First-principles data

crystal  symmetry  case  functional  remark  result
melt-quenched amorphous InGaZnO4 (quench rate 3 K/ps)  -  hydroxyl's O at interstitial H (charge -1; with two electrons trapped on metals)  LAK on r²SCAN geometries  such values missed their lab check; a learned potential made the glass; some sites may ionize in a larger cell; some sites aren't minima in HSE06; most sites include a lasting rearrangement of the glass; most sites are probably less stable than at charge +1  size of the quadrupole coupling C_Q of ¹⁷O (mean over the 4 sites where it's bonded to 1 In and 1 Ga) 6.54 MHz; size of the quadrupole coupling C_Q of ¹⁷O (mean over the 3 sites where it's bonded to 1 In and 1 Zn) 5.84 MHz; size of the quadrupole coupling C_Q of ¹⁷O (mean over the 3 sites where it's bonded to 1 In and 2 Zn) 5.19 MHz
alpha-quartz SiO2  P3221  Mg on Si's site next to interstitial H, charge 0, spin 1/2, about C1 symmetry, nucleus: Si with 4 O at 1.61 to 1.62 Å, 3.81 Å from the atom with the most spin  PBEsol on HSE06 geometries  the isotropic part lacks core polarization  isotropic ²⁹Si hyperfine coupling a 17.0 MHz; axial ²⁹Si hyperfine coupling b (A∥ = a + 2b) -0.88 MHz